DFT results

| compound | case | theory | remark | result |
|---|---|---|---|---|
| Si(100)-(2×1), with one OH and one H on each dimer, and every OH on the same side of the row | surface O atom (bonded to H and Si, and to Al of the adsorbate; 0.1 Å above the adsorbate-free surface's top heavy atom) beside reacted AlMe3 (split into C2H7AlO (with OH from the slab, on O) and CH3 (on Si)), coverage 0.85 per nm² | HSE06 ΔSCF on r2SCAN+rVV10 geometries | its lab check passed, but had no case like this; other products may be lower | O 1s core ionization energy (relative to the vacuum level of the surface with no adsorbate, calibrated using one experimental peak) 538.00 eV |
| clean m-HfO2(-111) | O atom (bonded to Mo, and to Hf of the surface) of intact adsorbed MoO2Cl2, adsorbed at a surface density of 0.76 × 10¹⁴ per cm² | PBEsol ΔSCF on r2SCAN+rVV10 geometries | its lab check passed, but had no case like this | O 1s core ionization energy (relative to the vacuum level of the surface with no adsorbate, calibrated using one experimental peak) 536.14 eV; O 1s BE shift from the substrate signal 0.49 eV |
| hydroxylated α-Al2O3(0001), with 15.3 bridging OH per nm² | O atom (bonded to Mo; accepting an H bond from O) of intact adsorbed MoOCl4, coverage 0.73 per nm² | r2SCAN ΔSCF on r2SCAN+rVV10 geometries | its lab check passed, but had no case like this; a bond of the surface opens; less sure, as electrons probably drifted into a level that the hole pulls down | O 1s core ionization energy (relative to the vacuum level of the surface with no adsorbate, calibrated using one experimental peak) 535.76 eV; O 1s BE shift from the substrate signal 1.52 eV; final-state contribution to the O 1s core-level shift relative to the substrate peak -1.62 eV |
| a-SiO2 (4.1 Si-CH3/nm²) | O atom (in a molecule with no bond to the surface; bonded to C and Si; one of 3 alike) of intact adsorbed Si(nPr)(OMe)3, adsorbed at a surface density of 0.69 × 10¹⁴ per cm² | HSE06 ΔSCF on r2SCAN+rVV10 geometries | its lab check passed, but had no case like this; one small patch, and a learned potential made the glass | O 1s core ionization energy (relative to the vacuum level of the surface with no adsorbate, calibrated using one experimental peak) 537.11 eV; O 1s BE shift from the substrate signal -0.17 eV |
| clean C54-TiSi2(001) | O atom (bonded to H and C, and to Ti of the surface) of intact adsorbed hexafluoroacetylacetone (enol), adsorbed at a surface density of 0.64 × 10¹⁴ per cm² | PBEsol ΔSCF on r2SCAN+rVV10 geometries | its lab check passed, but had no case like this; the thin slab distorts; the surface is metastable, as it has a lower form | O 1s XPS peak position on a Fermi-referenced binding-energy scale calibrated with one measured line 534.18 eV |
| hydroxylated (010) face of beta-Ga2O3 bearing 5.8 terminal and 5.8 bridging OH groups per square nanometer | surface O atom (bonded to H and Ga, and to Hf of the adsorbate; accepting an H bond from O; 0.7 Å below the adsorbate-free surface's top heavy atom) beside the adsorbed product of the step O-H* + Hf(NMe2)4 → O-Hf(NMe2)3* + HNMe2, adsorbed at a surface density of 0.73 × 10¹⁴ per cm² | HSE06 ΔSCF on r2SCAN+rVV10 geometries | its lab check passed, but had no case like this; the product may have lower forms | O 1s core ionization energy (relative to the vacuum level of the surface with no adsorbate, calibrated using one experimental peak) 536.36 eV; O 1s BE shift from the substrate signal 0.60 eV |
| pristine Al(111) | O atom (bonded to O, and to Al of the surface; one of 2 alike) of intact adsorbed O3, adsorbed at a surface density of 0.91 × 10¹⁴ per cm² | PBEsol ΔSCF on r2SCAN+rVV10 geometries | its lab check passed, but had no case like this; at best metastable, as a reacted form is lower | O 1s XPS peak position on a Fermi-referenced binding-energy scale calibrated with one measured line 530.87 eV |
| bare Cu(111) | O atom (bonded to H and C) of intact adsorbed ethylene glycol, coverage 1.14 per nm² | r2SCAN ΔSCF on r2SCAN+rVV10 geometries | - | O 1s XPS peak position on a Fermi-referenced binding-energy scale calibrated with one measured line 532.55 eV |
| TiN(111), with a full layer of O in the places of the next N, and H on one O in three | O atom (in HO2; bonded to H and O, and to Ti of the surface) of reacted O2 (turned into HO2 (with H from the slab, on Ti)), coverage 1.08 per nm² | PBEsol ΔSCF on r2SCAN+rVV10 geometries | its lab check passed, but had no case like this; an idealized termination; other products may be lower | O 1s XPS peak position on a Fermi-referenced binding-energy scale calibrated with one measured line 533.26 eV |
| pristine Ru(0001) | O atom (bonded to H and Si, and to Ru of the surface) of intact adsorbed SiMe3(OH), adsorbed at a surface density of 0.99 × 10¹⁴ per cm² | r2SCAN ΔSCF on r2SCAN+rVV10 geometries | its lab check passed, but had no case like this | O 1s XPS peak position on a Fermi-referenced binding-energy scale calibrated with one measured line 532.41 eV |
| gaseous isopropoxodimethylgallium (GaMe2(OiPr)) | O atom (bonded to C and Ga), isolated molecule | PBEsol ΔSCF on r2SCAN+rVV10 geometries | its lab check passed, but lacked some of these elements | binding energy E_b of the oxygen 1s level with respect to the vacuum level on a scale anchored to one measured peak 536.61 eV; O 1s core-level shift with respect to O bound to 2 H atoms in gaseous H2O -3.29 eV |
| orthorhombic Hf0.5Zr0.5O2 thin film between (111)-oriented TiN electrodes, with 5.6 additional oxygen atoms per square nanometer | added O atom (bonded to 6 Ti at 2.12 to 2.25 Å; 1.1 Å into the electrode from the electrode's outer plane that the polarization points towards) at O on N's site (1.1 Å into the electrode from the electrode's outer plane that the polarization points towards) in a stack | PBEsol ΔSCF on r2SCAN geometries | atoms' shifts narrowly missed their lab check; one small model of the interface; the oxide has a head-to-head domain wall | Fermi-level-referenced O 1s binding energy (calibrated with one measured line) 532.09 eV |